Computed values

Task: estimate the TASK on r²SCAN geometries result for β-Ga2O3 (C2/m) with Ge on 8.33% of the Ga sites (3.2×10²¹ cm⁻³) (periodic array of neutral dopants, site beside 4 O, at the undoped r2SCAN lattice, site symmetry m, no spin-orbit coupling) (remark: not checked against measurements; another form is close in energy, and other methods may prefer it).
Answer: ΔEV on doping (host-core aligned) -0.092 eV, spectral weight PKm(k) of the valence band edge state 96 %, percentage contribution of germanium to the valence band maximum (VBM) 0.2 %, ΔEC on doping (host-core aligned) -0.493 eV, fraction of spectral weight preserved at the conduction band edge 91 % and Ge character of the CBM 13 %